First-principles data

r2SCAN, of the electrons alone, at long wavelengths gives Cs2Te4O9 (No. 122) a birefringence of 0.003 and a refractive index of 1.969.
r2SCAN, of the electrons alone, at long wavelengths predicts that SnTi3O8 (No. 3) has a birefringence of 0.170 and a refractive index of 2.424.